amorphous SiO₂ with 4.1×10¹⁴ OH/cm², SiHCl3 adsorbed, at a gas pressure of 10 Pa, in a 1.45 nm² simulation cell
functional: transition-state theory on r2SCAN+rVV10
remark: not checked against measurements; one patch of a glass that a learned potential made; the slab has a lower form
log10 of the equilibrium fractional coverage by the intact molecule at 250 °C, ignoring reactions: -6.8

amorphous Si3N4 with 4.3 NH2 and 4.3 NH per nm², bis(ethylbenzene)molybdenum adsorbed, 1.16 nm² cell, gas at 10 Pa
functional: transition-state theory on rev-vdW-DF2//r2SCAN+rVV10
remark: not checked against measurements; a structure isn't fully relaxed; crowded by its periodic images; one patch of a glass that a learned potential made; the slab has a lower form
log10 of the equilibrium fractional coverage by the intact molecule at 250 °C, ignoring reactions: -6.3